First-principles data

the reaction cyclo[CCHCHCHCHCH]* → cyclo[CCCHCHCHCH]* + H* on Si-terminated C54-TiSi2(111) | RPBE//rev-vdW-DF2 (remark: not checked against measurements) | energy of reaction with all species adsorbed separately: 0.07 eV
an antiparallel bilayer of HfS2 sliding from AbC AcB to AbC BaC stacking, at +4% biaxial strain, sites lettered from the bottom, anions in capitals | r2SCAN+rVV10 (remark: this method missed its lab check) | shear soliton width (Frenkel-Kontorova model): 4.70 nm
Ge(100)-(2×1), with one H on each dimer atom, etch step (*Ge)2(*GeH)GeH + HCl(g) → (*Ge)2(*GeH)GeCl + H2(g) (HCl replacing H), 1.28 nm² cell | transition-state theory on RPBE//r2SCAN+rVV10 (remark: r2SCAN+rVV10 missed its lab check on barriers) | common logarithm of the rate in s⁻¹ per empty site for crossing the barrier from the gas at 1 Torr and 25 °C: -19.9 | common logarithm of the rate in s⁻¹ per empty site for crossing the barrier from the gas at 1 Torr and 250 °C: -9.7 | common logarithm of the rate in s⁻¹ per empty site for crossing the barrier from the gas at 1 Torr and 600 °C: -4.1
SiH(CH3)3* dissociation into SiH(CH3)2* and CH3* on Ir(111) | optB88-vdW//rev-vdW-DF2 (remark: not checked against measurements) | energy of reaction with all species adsorbed separately: -0.80 eV
the gas-phase dissociation InFI → InI + F | CCSD(T)//ωB97X-D3(BJ) (remark: not checked against measurements) | BDE(0 K): 2.86 eV
amorphous Al2O3 bearing 7.2 OH groups per square nanometer, C atom (bonded to 3 H and Al) of intact adsorbed AlMeCl2, at a coverage of 0.90/nm² | HSE06 ΔSCF on r2SCAN+rVV10 geometries (remark: not checked against measurements; one small patch, and a learned potential made the glass; the surface is metastable, as it has a lower form) | core-level C 1s binding-energy shift (relative to C bonded to 3 H and Al in gaseous AlMeCl2): -1.64 eV
the reaction RhH(PF3)* → Rh(PF3)* + H* on Al/Rh-terminated RhAl(110) | RPBE//rev-vdW-DF2 | activation energy from the adsorbed reactant: 0.25 eV
amorphous Si3N4 with 4.3 NH2 and 4.3 NH per 100 Å² of surface, RuO4 adsorbed on a full inhibitor layer of methanesulfonic acid (bound by MeSO3H + NH2* → CH3SO3* + NH3; 3.4 per nm²), supercell area 1.16 nm², p_gas = 10 Pa | transition-state theory on optB88-vdW//r2SCAN+rVV10 (remark: not checked against measurements; one patch of a glass that a learned potential made; the slab has a lower form; with estimated vibrations) | log10 of the equilibrium site occupancy (fraction of sites) by the intact molecule at 250 °C, neglecting reactions: -6.3
alpha-quartz SiO2(0001) bearing 9.7 geminal silanol groups per square nanometer, C atom (in CH2; bonded to 2 H, and to O and Si of the surface) of reacted CH2 (turned into CH3O (with OH from the slab, on Si)), at a coverage of 0.70/nm² | HSE06 ΔSCF on r2SCAN+rVV10 geometries (remark: its lab check passed, but had no case like this; other products may be lower) | C 1s BE (vs. E_vac of the adsorbate-free surface, one-point calibration to experiment): 291.74 eV
freestanding HfO2 membrane with (111) faces and 5 cation layers, derived from the polar oIII polymorph (Pca2_1), biaxially strained by -1.5%, positive and negative faces capped with OH⁻ and H⁺ respectively, 1 of each per 44 Å² cell, polar axis [001] | LDA on r2SCAN+rVV10 geometries (remark: not checked against measurements) | E_surf (mean of both faces, relative to the equally strained crystal and free H2O at 0 K): 1.1 J/m^2 | energy relative to the bulk monoclinic (P21/c) phase without strain and free H2O at 0 K: 341.9 meV per cation | energy of the corresponding bulk at the same strain with respect to unstrained monoclinic (P21/c) bulk: 48.7 meV per cation | adsorption energy ΔE_ads of H2O on the bare slab, normalized per pair of surface charges added (negative if stabilizing): -2.996 eV
gallium zinc oxide (amorphous, 1 Ga per 5 Zn), O atom (bonded to 4 Zn; 3.38 Å from the defect) at interstitial H (charge -1; as a hydroxyl; nearest metals Zn at 2.4 Å, Zn at 2.4 Å, Zn at 2.6 Å, Zn at 2.6 Å and Zn at 2.7 Å) | LAK on r2SCAN geometries (remark: such values missed their lab check; a learned potential made the glass; metals trap two of the electrons, and in HSE06 such forms are almost never as stable as charge +1; includes a lasting rearrangement of the glass) | ¹⁷O C_Q: -0.86 MHz
gas-phase dissociation TeH(NHMe)⁻ (in loosely held pieces) → Te(NHMe) + H⁻ | ωB97M-V//ωB97X-D3(BJ) (remark: not checked against measurements) | D(0 K): 2.30 eV
Al(CH3)3Cl adsorbed on the Co(0001) surface | RPBE//rev-vdW-DF2 (remark: the same calculation in rev-vdW-DF2 missed its lab check; a bond is so stretched that an adsorbate may be little more than its pieces; some starts fell apart, so it may be short-lived) | formation energy referenced to solid Al and gas-phase CH4, HCl and H2: 1.41 eV
amorphous In-Ga-Zn-O (In:Ga:Zn = 1:4:1), Ga atom (neighbours O at 1.83, 1.86, 1.88 and 1.91 Å; nearest metal Ga at 2.99 Å; 3.99 Å from the defect) at an O vacancy (charge +2; the missing O was bonded to 1 In and 2 Ga; nearest metals Ga at 2.6 Å, In at 2.7 Å, Ga at 3.1 Å, Ga at 3.3 Å and Zn at 3.4 Å) | HSE06 ΔSCF on r2SCAN geometries (remark: not checked against measurements; a learned potential made the glass; includes a lasting rearrangement of the glass; without the cell's charged background, about 0.2 eV higher per unit of positive charge) | Ga 2p binding energy relative to the average for gallium in the defect-free film: 0.39 eV
2H-WSe2 (space group P63/mmc) with V replacing 3.12% of the W atoms (5.0×10²⁰ cm⁻³), bulk layered compound, periodic impurities in the neutral charge state, lattice vectors from r2SCAN+rVV10 before doping, SOC off | r2SCAN on r2SCAN+rVV10 geometries (remark: the same calculation in HSE06 missed its lab check) | calculated carrier-induced bandgap shift at matched hole density (undoped host, uniform neutralising background): 0.007 eV
tetragonal TaP (tantalum monophosphide) [No. 109], suspended (112)-oriented film, 1.09 nm in thickness,, asymmetric slab of 10 atomic layers, Ta-terminated top surface, T = 300 K, transport along [1-10], projected onto atomic spheres | r²SCAN (remark: magnetic here, unlike the bulk, perhaps spuriously; functionals differ widely on its moments) | fraction of the ballistic conductance carried by layer 7 from the top (Ta): 10.1 % | fraction of the ballistic conductance carried by layer 8 from the top (P): 0.8 % | fraction of the ballistic conductance carried by layer 9 from the top (Ta): 26.0 % | fraction of the ballistic conductance carried by layer 10 from the top (P): 2.3 %
gaseous CF2Cl⁻, singlet, anion of: chlorodifluoromethyl radical | ωB97X-D3(BJ) | E_ZPE: 0.212 eV
InGaZnO4 [P2/m], Li on Zn's site next to Zn on Ga's site, with its cations ordered, in its lowest form at each charge | HSE06 (remark: not checked against measurements) | relaxation volume in charge state 0: 6.1 Å^3 | slope of the defect formation energy versus biaxial strain in the (001) plane (tensile positive) for charge state 0: -91 meV/% | strain derivative of the defect formation energy under uniaxial tension along [100], charge state 0: -68 meV/%
Si(100)-(2×1), with one H on each dimer atom, reaction Si-H* + Ru(chd)(CO)3 → Si-Ru(CO)3(chd·H)* (Ru(chd)(CO)3 = tricarbonyl(1,3-cyclohexadiene)ruthenium), 1.18 nm² cell | optB88-vdW//r2SCAN+rVV10 (remark: not checked against measurements) | ΔE, separated reactants → adsorbed products: -0.27 eV
2H-molybdenum(IV) sulfide, complex formed by a S vacancy and an O-for-S substitution (VS–OS), 2H polytype, at the measured lattice, charge 0, C3v symmetry, local vibrational mode: the highest of 2 | PBEsol | mode frequency (harmonic): 567 1/cm
gaseous N2F2, name: difluorodiazene | r2SCAN-D4//ωB97X-D3(BJ) (remark: this method's mean absolute error is over its lab check's limit) | ionisation energy (vertical): 13.54 eV
CH3CH2CH2C(ads) → CH3CH2CHC(ads) + H(ads) on the W(110) surface | harmonic transition-state theory on optB88-vdW//rev-vdW-DF2 (remark: the same calculation in rev-vdW-DF2 missed its lab check on barriers) | lg(k_fwd/s⁻¹) at 200 °C: 8.9 | lg(k_fwd/s⁻¹) at 300 °C: 9.6 | lg(k_fwd/s⁻¹) at 400 °C: 10.1 | common logarithm of the rate constant of the back reaction in s⁻¹ per site, at 300 °C and unit coverages: 8.0
Si-centred dangling bond with mixed Si₂Ge back-bonding in HfO2/SiO2/Si0.5Ge0.5(001) strained to Si, Si0.5Ge0.5 side, 0.6 Å from interface 1, i.e. the upper (001) face of Si0.5Ge0.5 meeting SiO2 | HSE06 (remark: one site in one model) | total spin moment in charge state -1: 0.00 Bohr magnetons | nearest-neighbour distance of the Si atom (Si–Si), q = -1: 2.402 angstrom | Q(Si) from IAO analysis, charge state -1: -0.27 e
Se-substituted InP (F-43m, P-site dopant fraction 6.25%, dopant concentration 1.2×10²¹ cm⁻³), neutral dopants in a periodic supercell, lattice constants fixed at the undoped r2SCAN+rVV10 values, without SOC | r²SCAN (remark: the same calculation in HSE06 missed its lab check; the sampled k-points may miss some valleys) | shift of the absorption edge to higher energy in the dopant-free host with the same number of extra electrons in jellium: 1.107 eV | electron optical mass in the jellium-doped pure host at equal carrier density: 0.300 m_0 | unscreened ħω_p (undoped host, same electron count, jellium background): 2.37 eV